{"compound": "ZnO", "system": "manganese atom occupying a zinc lattice site, +1 charge state with 4 unpaired e⁻", "method": "PBEsol", "remark": "from a small supercell, whose images affect the defect strongly", "radial distance R of the 2 nearest O atoms from Mn [Å]": 1.89, "Mn–O distance (3rd nearest O atom) [Å]": 1.89, "d(Mn–O) for the 4th nearest O atom [Å]": 1.93}